Calculated properties

1. TiN(100) (clean surface), reaction C6H9* + H2 → BuCCH + H* at a full inhibitor layer of 1-hexyne (bound by BuCCH → C6H9* + ½ H2; 5.6 per nm²), 1.78 nm² cell: r²SCAN+rVV10 Bader net atomic charge of the reacting Ti at the saddle point 1.96 e, Bader net atomic charge of the reacting C at the saddle point -0.07 e